First-principles data

Q: What does PBEsol give for the (100) TiCo surface (Pnma) (5.2 Å film)?
A: The surface formation energy is 2.55 J/m^2.

Q: What does HSE12 give for the (010) La2AgCu surface (Pmn21) (7.5 Å film) (remark: doubtful: it includes the strain energy of another functional's geometry)?
A: The surface formation energy is 0.94 J/m^2.